Calculated properties

## GdPd2Ga3 [P6/mmm]
rVV10+U results
density of electronic states g(E) within roughly 0.2 eV on either side of the Fermi level: 0.364 states/eV per atom
spin polarization near EF: -4.55 %
highest spin moment of any atom: 6.904 Bohr magnetons